| compound | symmetry | functional | remark | net magnetic moment μ [μB/atom] |
|---|---|---|---|---|
| Cu3BiO6 | Cmmm | r2SCAN meta-GGA | - | 0.40 |
| Ga2ZnSiS6 | P2 | r²SCAN+rVV10 | - | 0.00 |
| RuFeNiMgO6 | R3 | r²SCAN+U | - | 0.00 |
| In4WO5 | I-4 | r2SCAN meta-GGA | - | 0.00 |
| alpha-calcium chromite | - | r²SCAN+U | - | 0.00 |
| CuSiO3 | Pmma | r²SCAN+U | - | 0.00 |
| SiN2O7 | P-1 | HSE06+D3 | the magnetic order is undecided | 0.10 |
| CoZn | P4/mmm | r2SCAN meta-GGA | - | 0.00 |
| WSr3P4 | Pnma | r2SCAN meta-GGA | - | 0.00 |
| AlAgCrWVTa | P4/nmm | r2SCAN meta-GGA | the magnetic order is undecided | 0.00 |
| LiBe4H21B4 | I-4 | r2SCAN meta-GGA | - | 0.00 |
| Ga2Th3S2 | Immm | r2SCAN meta-GGA | - | 0.00 |
| Pb3S | Pbcm | r²SCAN+rVV10 | - | 0.00 |
| Co3Fe | P4/mmm | r2SCAN meta-GGA | - | 2.16 |
| MoSeS (molybdenum sulfoselenide) | P-3m1 | r²SCAN+rVV10 | - | 0.00 |
| CuLaSiTe4 | Ama2 | r²SCAN+rVV10 | - | 0.00 |